Computed values

We ran r²SCAN on arsenic on the gallium site near the Al₂O₃/arsenic-terminated In₀.₅Ga₀.₅As(001) interface (depth 5.4 Å in In₀.₅Ga₀.₅As from interface 2, the lower (001) In₀.₅Ga₀.₅As face, As-terminated, in contact with Al₂O₃, bonded to 4 As) (remark: one site in one model; shallow levels aren't counted) and found that its q(EF = E_VBM), In₀.₅Ga₀.₅As is 1 e and its stable charge state for the Fermi level at the In₀.₅Ga₀.₅As conduction band minimum is 0.00 e.